PET-MAD-S 1.6 (machine-learned potential) gives Nb4AsP3 (C2) (+2.25% biaxial strain in the (010) plane, other dimensions held) an energy relative to the unstrained cell of 20.62 meV/atom and a mean in-plane stress, positive in tension of 8.656 GPa.

GFN1-xTB (tight binding) gives SnSi3C2Ge2 (Cm) (+2% uniaxial strain along [001], other dimensions held) a density of states within about 0.2 eV of the Fermi level of 0.073 states/eV per atom, an energy relative to the unstrained cell of 3.972 meV/atom and a uniaxial stress, positive in tension of 3.657 GPa.